reaction NbH3Cp2* → NbH2Cp2* + H* on Si-terminated NbSi2(10-12) precovered with 4.9 I per nm², surface cell area 2.05 nm²
functional: rev-vdW-DF2
remark: the barrier may be far too high, as the path may not begin at the reactant's lowest pose; the layer rearranges into a higher form than its reference, and a lower one may exist
stretched Nb-H bond length in the TS geometry (bond breaking): 2.60 Å
imaginary frequency of the transition state (magnitude, rigid slab): 456 cm-1
Bader charge on the adsorbate in the transition state (net): -1.59 e
ΔZPE‡ (forward): -0.12 eV